First-principles data

At the r²SCAN level, CsTlO2 in I-42d shows a formation energy of -1.07 eV atom⁻¹.

At the r²SCAN level, indium monoantimonide shows a net spin moment of 0.00 μ_B/atom.

According to r2SCAN+rVV10, Sc2SiSe5 in C2/m has a computed smallest direct gap of 0.59 eV.

According to r²SCAN, CaLaO2 in P-3m1 has a formation energy of -3.11 eV atom⁻¹.